First-principles data

r2SCAN+rVV10 run on rhombohedral LaInTe2 in R-3m finished: formation enthalpy = -1.22 eV per atom
DFT (r2SCAN) run on cubic LiNbCo2H6 in Fm-3m finished: magnetization M = 0.12 μB per atom
HSE06, on the structure from r2SCAN+rVV10, of the electrons alone, at long wavelengths run on tetragonal HgB2S4 in I-4 finished: HSE06 refractive index = 2.568, HSE06 birefringence = 0.143
DFT (PBE) run on hexagonal EuPtSi in P-6m2 finished: maximum local moment m_max = 6.65 Bohr magnetons, μ_0M_s = 0.00 T, modulus of the electron spin polarization P(EF) = 0.0 %, E(lowest non-FM order) − E(FM) = -7 meV per magnetic atom
DFT (PBEsol) run on orthorhombic TiH in Ibam finished: ρ = 4.28 g/cm^3, total density of states (TDOS) at EF = 0.85 per eV per atom
PBE0 run on tetragonal RbAuF4 in P4_2/m finished: computed Eg = 5.93 eV
DFT (PBE) run on KTbSe4 in P4/nbm finished: formation enthalpy = -1.17 eV per atom
derived from the filling of voids (a learned potential's choice of filling) run on trigonal BaNiTeO6 in P312, element: Li finished: Li insertion capacity = 63 mAh/g
r2SCAN+rVV10 run on orthorhombic NaSnCl3 in Imm2 finished: mean atomic volume = 28.2 A^3/atom
r2SCAN+rVV10 run on cubic PoTe in Fm-3m finished: ρ = 8.16 g/cm^3, signed distance to the hull of all other phases (positive above) = 34 meV atom⁻¹, cohesive energy of the solid = 2.43 eV per atom, total density of states (TDOS) at EF = 0.55 per eV per atom
DFT (r2SCAN) run on tetragonal SrMn3O4 in I-42m finished: ρ = 4.88 g/cm^3, signed distance to the hull of all other phases (positive above) = 77 meV atom⁻¹, cohesive energy of the solid = 4.97 eV per atom
DFT (r2SCAN) run on triclinic CuMn(BO3)2 in P-1 finished: formation enthalpy = -2.00 eV per atom